Computed values

orthorhombic bismuth sulfide was studied in r2SCAN shifted to the HSE06 gap + spin-orbit coupling, where its refractive index along the a axis at 589 nm equals 4.11, its refractive index along the b axis at 589 nm equals 5.08 and its index of refraction for c-polarized light (589 nm) equals 4.78.
Within r2SCAN shifted to the HSE06 gap, Y2MnN3 (Immm) is found to have a refractive index along the a axis at 589 nm of 3.55, a refractive index along the b axis at 589 nm of 3.61 and an index of refraction for c-polarized light (589 nm) of 2.62.
Within r2SCAN shifted to the HSE06 gap, Ba₃Gd₂O₅Br₂ (I4/mmm, No. 139) is found to have an ordinary-ray index of refraction at a wavelength of 589 nm of 1.95 and an index of refraction for c-polarized light (589 nm) of 1.96.
Within r2SCAN shifted to the HSE06 gap, Cs₆Bi₄O₉ (P1̄, No. 2) is found to have a principal refractive index at 589 nm (41° from a) of 1.96, a n at 589 nm along the indicatrix axis 47° from the crystallographic c axis of 1.99 and a refractive index at 589 nm in a direction 30° from the b axis of 2.03.
CsKPuF6 (P-31c) was studied in r2SCAN shifted to the HSE06 gap, where its ordinary-ray index of refraction at a wavelength of 589 nm equals 1.41 and its index of refraction for c-polarized light (589 nm) equals 1.39.
Bi₄SnS₇ (P2₁/m, No. 11) was studied in r2SCAN shifted to the HSE06 gap + spin-orbit coupling, where its refractive index along c* at a wavelength of 589 nm equals 4.02, its refractive index along the a axis at 589 nm equals 4.74 and its refractive index along the b axis at 589 nm equals 5.06.
Within r2SCAN+rVV10 shifted to the HSE06 gap, C₁₄H₁₄N₂O₂S (P1̄, No. 2) is found to have a n at 589 nm along the indicatrix axis 49° from the crystallographic c axis of 1.70, a refractive index at 589 nm in a direction 25° from the b axis of 1.77 and a principal refractive index at 589 nm (30° from a) of 2.31.
Within r2SCAN+rVV10 shifted to the HSE06 gap, CuHg2AlTe4 (Pmn21) is found to have a refractive index along the a axis at 589 nm of 3.74, a refractive index along the b axis at 589 nm of 3.78 and an index of refraction for c-polarized light (589 nm) of 3.58.
Within r2SCAN+U shifted to the HSE06 gap, Ni₃VO₄(AsO₄) (C2/m, No. 12) is found to have a principal refractive index at 589 nm (35° from a) of 2.12, a refractive index along the b axis at 589 nm of 2.17 and a n at 589 nm along the indicatrix axis 35° from the crystallographic c axis of 2.18.
C₁₉H₁₆N₂ (P1̄, No. 2) was studied in r2SCAN+rVV10 shifted to the HSE06 gap, where its principal refractive index at 589 nm (37° from a) equals 1.63, its refractive index at 589 nm in a direction 36° from the b axis equals 2.08 and its refractive index at 589 nm in a direction 54° from the b axis equals 2.16.
Within r2SCAN shifted to the HSE06 gap, RbTlSbF5 (Cmcm) is found to have a refractive index along the a axis at 589 nm of 1.73, a refractive index along the b axis at 589 nm of 1.69 and an index of refraction for c-polarized light (589 nm) of 1.72.
Within r2SCAN+rVV10 shifted to the HSE06 gap, C26H24N2O6 (P-1) is found to have a principal refractive index at 589 nm (27° from a) of 1.65, a n at 589 nm along the indicatrix axis 15° from the crystallographic c axis of 2.01 and a refractive index at 589 nm in a direction 55° from the b axis of 2.20.
Within r2SCAN+rVV10 shifted to the HSE06 gap, PbZrO3 (R-3) is found to have an ordinary-ray index of refraction at a wavelength of 589 nm of 2.27 and an index of refraction for c-polarized light (589 nm) of 2.18. Experimentally, PbZrO3 (Pbam) has a refractive index of 2.2 (at 589 nm, greatest principal value) and a refractive index of 2.18 (at 589 nm, middle principal value).
Within r2SCAN shifted to the HSE06 gap, Sr₂ZnO₃ (C2/c, No. 15) is found to have a principal refractive index at 589 nm (18° from a) of 1.88, a n at 589 nm along the indicatrix axis 22° from the crystallographic c axis of 1.89 and a refractive index along the b axis at 589 nm of 1.93.
Sr₃As₄ (Fdd2, No. 43) was studied in r2SCAN+rVV10 shifted to the HSE06 gap, where its refractive index along the a axis at 589 nm equals 4.62, its refractive index along the b axis at 589 nm equals 3.35 and its index of refraction for c-polarized light (589 nm) equals 3.07.
MnIn₂SnCl₆ (R3̄, No. 148) was studied in r2SCAN+U+rVV10 shifted to the HSE06 gap, where its ordinary-ray index of refraction at a wavelength of 589 nm equals 2.22 and its index of refraction for c-polarized light (589 nm) equals 2.17.
Within r2SCAN shifted to the HSE06 gap, Na₅Tm₄Si₄O₁₆F (I4̄, No. 82) is found to have an ordinary-ray index of refraction at a wavelength of 589 nm of 1.71 and an index of refraction for c-polarized light (589 nm) of 1.70.
Within r2SCAN+rVV10 shifted to the HSE06 gap, U2Se3S (C2/m) is found to have a n at 589 nm along the indicatrix axis 21° from the crystallographic c axis of 2.86, a principal refractive index at 589 nm (47° from a) of 4.39 and a refractive index along the b axis at 589 nm of 3.99.
Cd₃AsI₃ (Pm, No. 6) was studied in r2SCAN+rVV10 shifted to the HSE06 gap, where its principal refractive index at 589 nm (20° from a) equals 2.54, its refractive index along the b axis at 589 nm equals 2.66 and its n at 589 nm along the indicatrix axis 20° from the crystallographic c axis equals 2.66.
MgMnCm2O6 (P21/c) was studied in r2SCAN+U shifted to the HSE06 gap, where its n at 589 nm along the indicatrix axis 17° from the crystallographic c axis equals 2.28, its principal refractive index at 589 nm (18° from a) equals 2.29 and its refractive index along the b axis at 589 nm equals 2.30.
C₇H₃O₂N₂Cl (P1̄, No. 2) was studied in r2SCAN+rVV10 shifted to the HSE06 gap, where its n at 589 nm along the indicatrix axis 35° from the crystallographic c axis equals 1.57, its refractive index at 589 nm in a direction 9° from the b axis equals 1.88 and its principal refractive index at 589 nm (40° from a) equals 2.19.
FeV₂O₄ (C2/c, No. 15) was studied in r2SCAN+U shifted to the HSE06 gap, where its principal refractive index at 589 nm (30° from a) equals 2.44, its n at 589 nm along the indicatrix axis 15° from the crystallographic c axis equals 2.44 and its refractive index along the b axis at 589 nm equals 2.61.
SnCO3 (Pnma) was studied in r2SCAN+rVV10 shifted to the HSE06 gap, where its refractive index along the a axis at 589 nm equals 1.85, its refractive index along the b axis at 589 nm equals 2.15 and its index of refraction for c-polarized light (589 nm) equals 2.01.
Within r2SCAN+rVV10 shifted to the HSE06 gap, C₁₈H₁₂N₂O₄ (P1̄, No. 2) is found to have a refractive index at 589 nm in a direction 25° from the b axis of 1.58, a principal refractive index at 589 nm (38° from a) of 1.85 and a n at 589 nm along the indicatrix axis 7° from the crystallographic c axis of 1.95.